{"formula": "PZT 50/50", "sg": "Pmm2", "case": "[010] axis strained uniaxially by -1.5%", "xc": "SevenNet-0 (machine-learned potential)", "cell volume per atom [A^3/atom]": 15}